Computed values

We ran r2SCAN on a learned potential's geometries on one additional B atom incorporated in an amorphous Ta36Si14N50 matrix (mean across supercells) (remark: a learned potential made the glass; too high, as those sites weren't relaxed in DFT) and found that its median energy of its other sites above the most stable is 2.83 eV.

We ran r2SCAN on a learned potential's geometries on an extra N atom in amorphous W2C (mean over cells) (remark: a learned potential made the glass; too high, as those sites weren't relaxed in DFT) and found that its median energy of its other sites above the most stable is 2.77 eV.